Simulation summary

Within DFT-PBEsol, KLiTa2O6 (space group R3) (-1.5% biaxial strain in the (0001) plane) is found to have a strain-induced change in total energy of 3.456 meV atom⁻¹ and an average in-plane stress (tensile positive) of -2.678 GPa.
tetragonal WRuAl3 (space group I4mm) was studied in DFT-PBEsol, where its electronic density of states near the Fermi level (within about 0.2 eV) equals 0.746 states/eV per atom.
L10-ordered MnGa (at p = 9 GPa) was studied in AM05, where its net spin moment equals 1.2 Bohr magnetons per atom.
orthorhombic Hf3WO8 (space group Cmmm) (biaxial ε∥ = -1.5%, (001) plane) was studied in SCAN (remark: doubtful), where its electronic density of states near the Fermi level (within about 0.4 eV) equals 0.501 states/eV per atom.
YSc2In3N6 (space group C2/m) (+1.5% biaxial strain in the (010) plane, other dimensions held) was studied in DFT-PBEsol, where its ⟨dNN⟩ equals 2.286 Å, its shortest center-to-vertex distance in the Y coordination polyhedron equals 2.341 Å and its maximum distance from Y to its first-shell neighbors equals 2.423 Å.
Within PBE+U, monoclinic Eu3Pd8CuAs6 (space group C2/m) is found to have an E_f of -0.7 eV atom⁻¹.
Within HSE06@PBE, monoclinic Sn3Si3N8 (space group Pm) (biaxial ε∥ = +2.4%, (010) plane) is found to have a calculated energy band gap of 2.4 eV.
orthorhombic CsFeS2 (space group Immm) ([010] axis strained uniaxially by +0.5%) was studied in DFT-r2SCAN (remark: doubtful), where its CBM effective mass equals 4.66 m₀.